{"formula": "N6Zn", "sg": "C2", "case": "+0.8% (010) biaxial strain", "xc": "CHGNet 0.3.0 (machine-learned potential)", "energy relative to the unstrained structure [meV atom⁻¹]": 0.125, "average in-plane stress (σxx + σyy)/2 (tensile > 0) [GPa]": 0.150}
{"formula": "Co4GaMg3", "sg": "P4/mmm", "xc": "PBEsol", "volumetric mass density [g/cc]": 6.100, "mean nearest-neighbour (NN) spacing [angstrom]": 2.536, "a [angstrom]": 2.920, "lattice parameter c [angstrom]": 12.08, "average Co-site bond length (first coordination sphere) [angstrom]": 2.656}
{"formula": "Mg8SeTe7", "sg": "R3m", "xc": "PBEsol", "electron band mass [mₑ]": 0.23}
{"formula": "Ba2LaO6Ta", "sg": "R-3", "case": "under uniaxial strain of +1.5% in the [1-100] direction", "xc": "PBEsol", "cell volume per atom [Å3/atom]": 15.9}